cubic BN, v_B-C_B pair, charge -1, spin 1/2, about Cs symmetry, nucleus: B with 4 N at 1.51 to 1.59 Å, 1.51 Å from the atom with the most spin
functional: HSE06
CQ(¹¹B): 0.48 MHz
EFG asymmetry parameter η: 0.70
spin density integrated over the atom's Voronoi cell: -0.008 electrons
net s-electron spin within the atom's projector augmented-wave sphere: -0.004 electrons
local p-channel spin population (PAW-sphere projection): -0.014 electrons